First-principles data

HSE06 ΔSCF on r2SCAN+rVV10 geometries run on amorphous SiO2 after drying, with 1.4 free OH/nm² and exposed, strained Si centers, N atom (bonded to 3 C, and to Si of the surface) of intact adsorbed NMe3, surface coverage 0.69 nm⁻² (remark: not checked against measurements; one small patch, and a learned potential made the glass; the surface is metastable, as it has a lower form) finished: core-level N 1s binding-energy shift (relative to N bonded to 3 C in gaseous NMe3) = 2.62 eV
DFT (r2SCAN) run on In-Ga-Zn oxide (amorphous, 4:2:3 metal atomic ratio), O atom (bonded to 4 In; 3.10 Å from the defect) at interstitial H (charge -1; as a hydroxyl; nearest metals Zn at 2.3 Å, Zn at 2.5 Å, Zn at 2.7 Å, In at 2.7 Å and In at 2.8 Å) (remark: such values missed their lab check; a learned potential made the glass; it may ionize in a larger cell; metals trap two of the electrons, and in HSE06 such forms are almost never as stable as charge +1) finished: ¹⁷O QCC (C_Q) = -2.21 MHz, electric field gradient asymmetry parameter = 0.18
HSE06 on r2SCAN+rVV10 geometries run on a 3-layer stack of WS2 in AbA BcB CaC stacking, sites lettered from the bottom, anions in capitals, in an applied vertical field D/ε0, positive upward, atoms held fixed, steps are vacuum above minus below, without the applied field's own drop (remark: not checked against measurements) finished: ΔV at D/ε0 = -2 V/nm = -3121.6 mV, ΔV at D/ε0 = 0 V/nm = -97.0 mV, ΔV at D/ε0 = 2 V/nm = 2927.3 mV
r2SCAN+rVV10 run on anatase TiO2(101) after O-to-F exchange of 3.4 O atoms/nm² (2 F per O removed), starting from the clean surface, surface area of 1.16 nm² per cell finished: mean Bader charge of added F bonded to 1 Ti = -0.58 e, mean bonded F-Ti interatomic distance, added F attached to 1 Ti = 1.752 angstrom
RPBE//r2SCAN+rVV10 run on Cl-covered Si(001)-2×1, reaction GeH4(g) + Cl* → GeH3* + HCl(g) (exchange with a surface group; the two bonds swap partners) at a surface Ge atom next to Ge, 2.36 nm² cell (remark: not checked against measurements) finished: E_ads before reaction (negative = bound) = 0.08 eV, energy of reaction between isolated reactants and isolated products = 0.20 eV, product-complex energy relative to the separated reactants (products adsorbed, not yet desorbed) = 1.13 eV
DFT (r2SCAN) run on wurtzite-structure GaN with 8.33% of its cation sites occupied by In, fully relaxed, single Ga44In4N48 SQS (remark: the same calculation in r2SCAN+rVV10 missed its lab check) finished: high-frequency dielectric constant perpendicular to the c axis = 5.54, ε∞ parallel to c = 5.71
transition-state theory on optB88-vdW//r2SCAN+rVV10 run on β-Si3N4(0001) surface with OH and NH densities of 6.0 and 6.0 nm⁻², respectively, reaction O-H* + MoO2Cl2 → O-MoO2Cl* + HCl at a full inhibitor layer of bis(dimethylamino)dimethylsilane (bound by SiMe2(NMe2)2 + H* → SiC4H12N* + C2H7N; 2.0 per nm²), less one molecule per cell,, in-plane cell area 1.50 nm², pressure of the gas 10 Pa (remark: not checked against measurements; the slab has a lower form; with estimated vibrations) finished: Ea(from adsorbed state, 400 °C) in the Arrhenius rate law = 0.99 eV, log10(k/s⁻¹) from the adsorbed state at 400 °C = 5.8, common logarithm of the rate coefficient for the reverse process (per second) at 400 °C = 7.2, Ea for desorption of the gaseous product (Arrhenius, 400 °C) = 0.54 eV, log10[k_des(product) (s⁻¹)] at 400 °C = 10.8, log10 of the reactive sticking coefficient at 400 °C = -4.0
PBEsol on HSE06 geometries run on 3C-SiC (F-43m), interstitial N, 3C polytype, charge 0, spin 1/2, about C2v symmetry, nucleus: Si with 4 C at 1.79 to 1.90 Å, 1.79 Å from the atom with the most spin, mean of 2 alike (remark: the isotropic part lacks core polarization) finished: ²⁹Si Fermi contact term = 27.8 MHz, anisotropic HF interaction constant b for ²⁹Si (defined by A∥ = a + 2b) = 0.70 MHz